First-principles data

We ran HSE06 on the zinc titanium tin oxide Zn2TiSnO6 (space group R3) (remark: doubtful: it includes the strain energy of another functional's geometry) and found that its energy of mixing from ZnTiO3 and ZnSnO3 in the R3c structure is 12.92 meV/atom.